[PBEsol] SnGe2SiO8 (#65), -1.5% uniaxial strain along [100]: total (electronic + ionic) dielectric constant = 14.5
[PBEsol] Na2O (Fm-3m), +2.4% biaxial strain in the (110) plane: total (electronic + ionic) dielectric constant = 7.9 [lab value: unstrained Na2O (Fm-3m): static permittivity = 15 (at 450 MHz)]
[PBEsol] YAlO3 (#74), +0.75% uniaxial strain along [001]: total (electronic + ionic) dielectric constant = 23.3 [lab value: unstrained YAlO3 (orthorhombic, Pnma): static permittivity = 16 (at 1 MHz)]
[PBEsol] HfSi5N8 (#166): total (electronic + ionic) dielectric constant = 21.9